Calculations on Y4CuZn (P4/mmm) with r²SCAN yield an E_form of -0.19 eV atom⁻¹. Calculations on AgAu2PdIn2 (P3m1) with MACE-MPA-0 (machine-learned potential) yield a lowest ω_opt(Γ) (< 0 if imaginary) of 43.18 cm-1. Calculations on C2H12F6N6Ti (C2/m) (at a pressure of 4 GPa) with rVV10 yield a mean atomic volume of 8.4 Å³ per atom. Calculations on rock-salt GaTe (Fm-3m) (+1% uniaxial strain along [110]) with r²SCAN yield an electronic DOS in a window of about ±0.2 eV centered on the Fermi energy of 0.396 states/eV per atom, an average v_F of 11.37 10⁵ m/s, an E_strained − E_unstrained of 0.327 meV/atom and a uniaxial normal stress (compression negative) of 0.541 GPa. Calculations on Ta2NbW2Si4 (C2/m) with PET-OMAD-S (machine-learned potential) yield a lowest ω_opt(Γ) (< 0 if imaginary) of 70.92 cm-1. Calculations on Mg3InN3 (P6_3/mmc) with PET-OMat-S (machine-learned potential) yield a mean atomic volume of 15.0 Å³ per atom. Calculations on VCuIn2 (P4/mmm) with PET-OMat-S (machine-learned potential) yield a single-crystal elastic constant C44 of 56.94 GPa, a Poisson's ratio ν_H in the Hill approximation of 0.296, an isotropic aggregate V_P of 4.342 km s⁻¹, a transverse acoustic velocity v_T in polycrystalline form of 2.337 km s⁻¹ and a Debye temperature (elastic) of 300.1 K. Calculations on LaAlSe2 (Cm) (at a pressure of 1.5 GPa) with evGW0@r2SCAN yield a 50th-percentile optical transition energy of 5.309 eV.